Simulation summary

[DFT (LDA)] (010) TiCoAs surface [Pnma, orthorhombic], 7.3 Å thick: work function = 4.39 eV